Simulation summary

interstitially dissolved carbon at the asymmetric 22° boundary between (10 -9 -1 7) and (5 -11 6 7) facing planes in hcp ruthenium, site 9 of 101, sorted from most to least stable with an ML potential, 0.84 solute atoms nm⁻² / DFT-PBEsol (remark: not checked against measurements; it moved off that site as it relaxed) / segregation energy from its most stable site in bulk Ru (negative if bound): -1.65 eV
amorphous In-Ga mixed oxide with a molar In-to-Ga ratio of 2:1, O atom (bonded to 3 In and 1 Ga at 1.90 to 2.52 Å), sample 2, generated by quenching, no defect introduced / HSE06 on r2SCAN geometries (remark: such values missed their lab check; a learned potential made the glass) / quadrupole coupling C_Q of ¹⁷O: -2.72 MHz